When a (110)-oriented surface of SrCO3 in Ama2 (8.0 Å film) is calculated with PBEsol, the surface formation energy is 0.44 J/m2.